Formula & System & Theory & Remark & Result \\
\hline
In-Ga-O in the amorphous phase (In:Ga at. ratio 1:5) & In atom (bonded to 5 O; 3.70 Å from the defect) at an O vacancy holding one H (charge +1; as H on metal; the missing O was bonded to 1 In and 2 Ga; nearest metals Ga at 1.7 Å, In at 2.1 Å, Ga at 2.3 Å, Ga at 3.2 Å and Ga at 3.4 Å) & r²SCAN & not checked against measurements; a learned potential made the glass; without the cell's charged background, about 0.2 eV higher per unit of positive charge; with the core hole its sign may differ & initial-state In 1s binding-energy shift (relative to its element's mean in the defect-free film) 0.62 eV; initial-state In 1s binding-energy shift (relative to the same atom without the defect) 0.06 eV \\
CuH on the Al/Cu-terminated (101) facet of the θ phase of CuAl$_{2}$ & - & rev-vdW-DF2 & - & shortest bond from adsorbate Cu to surface Al 2.43 Å; shortest bond from adsorbate Cu to surface Cu 2.51 Å; shortest bond from adsorbate H to surface Al 1.78 Å; Cu-H bond length within the adsorbate 1.63 Å \\
In-Zn-O in the amorphous phase (In:Zn at. ratio 5:1) & In atom (neighbours O at 2.03, 2.06, 2.12, 2.23 and 2.40 Å; nearest metal In at 3.27 Å; 2.74 Å from the defect) at interstitial H (charge +1; as a hydroxyl; nearest metals In at 2.5 Å, In at 2.6 Å, In at 2.7 Å, In at 2.8 Å and In at 3.2 Å) & r²SCAN & not checked against measurements; a learned potential made the glass; without the cell's charged background, about 0.2 eV higher per unit of positive charge; with the core hole its sign may differ & initial-state In 1s binding-energy shift (relative to its element's mean in the defect-free film) 0.44 eV; initial-state In 1s binding-energy shift (relative to the same atom without the defect) 0.42 eV \\
H/Si(110) (1 ML, one H on each top Si) & F atom (in F2HN, which has no bond to the surface; bonded to N; one of 2 alike) of reacted NF3 (split into F2HN (with H from the slab, with no bond to the surface) and F (on Si)), surface concentration Γ = 0.80 nm⁻² & r2SCAN on r2SCAN+rVV10 geometries & other products may be lower & Bader charge of F (ground state) -0.36 e \\